Computed values

ScInN2 (No. 8) by RPBE (remark: doubtful) -> hole effective mass mh* harmonically averaged over directions 1.385 m₀
PbHgSSe (No. 25) by PBE (remark: doubtful: the gap is so narrow that the bands may be inverted) -> hole effective mass mh* harmonically averaged over directions 0.899 m₀
Cd3Zn3S5Se (No. 156) by GLLB-SC -> hole effective mass mh* harmonically averaged over directions 0.438 m₀
CaMg3H8 (Immm) by GLLB-SC -> hole effective mass mh* harmonically averaged over directions 1.062 m₀
KN3 (P4/mmm) by r2SCAN -> hole effective mass mh* harmonically averaged over directions 1.961 m₀
TiSn2S4Se2 (No. 164), +0.8% (0001) biaxial strain by PBE+D3(BJ) (remark: doubtful: the gap is so narrow that the bands may be inverted) -> hole effective mass mh* harmonically averaged over directions 0.657 m₀
beryllium carbide (Be2C) (No. 225) by WC -> hole effective mass mh* harmonically averaged over directions 0.314 m₀
SnGeSi14 (P-4m2) by r2SCAN -> hole effective mass mh* harmonically averaged over directions 0.213 m₀
NaCaIn3P4 (No. 215) by PBE+D4 -> hole effective mass mh* harmonically averaged over directions 0.223 m₀, polycrystalline shear modulus in the Voigt-Reuss-Hill approximation 17.95 GPa, VRH Young's modulus 48.18 GPa, c11 76.25 GPa, c12 38.19 GPa
Hf2Zr4Ni3Pt3Ge6 (P-4m2), +2.25% shear strain between [100] and [001] by PBEsol -> hole effective mass mh* harmonically averaged over directions 0.483 m₀, total energy per atom referenced to zero strain 2.331 meV atom⁻¹, σ_shear 1.864 GPa
LaHfNO2 (I212121) by r2SCAN -> hole effective mass mh* harmonically averaged over directions 1.190 m₀
KAuS5 (No. 72) by PBEsol (remark: doubtful: the differences between the cells may be largely numerical noise or rounding) -> hole effective mass mh* harmonically averaged over directions 1.662 m₀